Simulation summary

When Zn<sub>3</sub>Ta [P6<sub>3</sub>/mmc] is calculated with PET-MAD-S 1.6 (machine-learned potential) (remark: without LO-TO splitting), the top optical phonon is 230 cm-1. When Co<sub>2</sub>SrN<sub>2</sub> [I4/mcm] is calculated with PBEsol (remark: without LO-TO splitting), the top optical phonon is 977 cm-1. We ran PBEsol on GaCoRhFe [F-43m] (remark: without LO-TO splitting) and found that its top optical phonon is 242 cm-1. We ran PBEsol on NbFe4B2 [Cmmm] (remark: without LO-TO splitting) and found that its top optical phonon is 722 cm-1.